DFT results

With optB88-vdW, we obtain for Ti substituting for As (6-fold site) in As2Se3 (C2/m) (12.5% Ti) (remark: doubtful: the moment doesn't fit the electron count, so bands are partly filled on this k-mesh) a total spin magnetic moment of the cell of 0.720 μ_B and a largest local magnetic moment (spin contribution) of 0.573 μ_B.

With DFT-PBEsol, we obtain for Bi2NdO4I (P4/mmm) an electronic density of states near the Fermi level (within about 0.4 eV) of 0.603 states/eV per atom, a DOS spin polarization near EF of 97.93 % and a largest local magnetic moment (spin contribution) of 2.800 μ_B.

With DFT-r2SCAN, we obtain for In3Sr2Ba (P4/mmm) a lattice parameter a of 4.119 Å, a c of 12.42 Å, a ρ_calc of 5.178 g/cm³, a mean NN distance of 3.540 Å and a minimum distance between any two atoms of 3.505 Å.

With vdW-DF3-opt2, we obtain for a neutral Ti vacancy in ZrTiGe2Te2 (P4mm) (24-atom cell, from the pure elements) an energy of formation of 2.4 eV.

With r2SCAN+rVV10, we obtain for a PdCaGe(010) slab (P21/c) (thickness t = 11.4 Å) an E_vac − EF of 3.6 eV.

Calculations on Cd substituting for Hg (Cd_{Hg}) in Mo2Hg2O7 (P2/c) (1 out of 8) with PET-OMAD-S (machine-learned potential) yield a substitutional energy of -0.6 eV.

Calculations on ZnNiCoTi (I-4m2) with DFT-HSE06 yield an electronic density of states near the Fermi level (within about 0.2 eV) of 0.295 states/eV per atom and an average Fermi velocity of 5.806 10⁵ m/s.

Calculations on a Ga4V2Sc(101) slab (I4/mmm) (thickness t = 12.0 Å) with DFT-r2SCAN yield an E_vac − EF of 4.7 eV.

Calculations on Y3AsP2O12 (C222) with DFT-PBEsol yield a calculated VBM–CBM gap of 4.4 eV.

With r2SCAN+rVV10, we obtain for Cu substituting for Rh (next to 7 Mg, 6 Rh and 1 V) in Mg3VRh4 (R-3m) (1 in 16) a substitutional energy of 1.0 eV.

Calculations on a Mg2SeTe(11-20) slab (R-3m) (thickness t = 12.1 Å) with DFT-r2SCAN yield a calculated VBM–CBM gap of 1.5 eV.

Calculations on a MoAs2(110) slab (C2/m) (thickness t = 12.1 Å) with WC yield an E_vac − EF of 4.8 eV.

Calculations on neutral Hf on the Ir site (Hf_{Ir}) in IrMoZrHf (F-43m) (32-atom simulation cell) with optB88-vdW yield an electronic density of states near the Fermi level (within about 0.4 eV) of 0.629 states/eV per atom.

Calculations on a CsBr3(11-20) slab (R-3m) (thickness t = 16.0 Å) with HISS+SOC yield an ionization potential (IP) of 7.4 eV.

Calculations on S substituting for Te (S_{Te}) in a sheet of Zr3Se4Te2 (x_S = 25%) with r2SCAN+SOC yield an ionization potential (IP) of 5.3 eV.

Calculations on a CuAcF6(11-20) slab (R-3m) (thickness t = 10.7 Å) with DFT-HSE06 yield a magnetic moment per atom of 0.2 Bohr magnetons per atom.